Calculated properties

Ti3Ir2NiAl3 (P-62m), +3% biaxial strain in the (0001) plane by MACE-MPA-0 (machine-learned potential) -> lowest optical phonon at the zone centre (negative if imaginary) 60.51 cm⁻¹